C₈H₁₂Cl₂N₂O₂ in P1̄ | r2SCAN+rVV10 | average QTAIM atomic volume of C: 7.4 Å^3 | average QTAIM atomic volume of H: 5.9 Å^3 | average QTAIM atomic volume of O: 17.1 Å^3 | average QTAIM atomic volume of N: 11.3 Å^3 | average QTAIM atomic volume of Cl: 29.8 Å^3
CaPt₂O₄ in P4₂/mmc | DFT (r2SCAN) | interband part of Im ε(ω) at a photon energy of 3 eV: 3.0 | interband part of Im ε(ω) at a photon energy of 5 eV: 3.8